Computed values

OFR2 run on trigonal AgAuIn₂ (P3̄m1) finished: density of states within about 0.2 eV of the Fermi level = 0.411 states/eV per atom, mean Fermi velocity = 10.29 10⁵ m/s
r2SCAN-L run on tetragonal YRh₂NiB (P4/mmm), +2% strain along the [100] axis, no transverse cell relaxation finished: density of states within about 0.2 eV of the Fermi level = 0.071 states/eV per atom, energy relative to the unstrained cell = 5.143 meV/atom, uniaxial stress, positive in tension = 5.980 GPa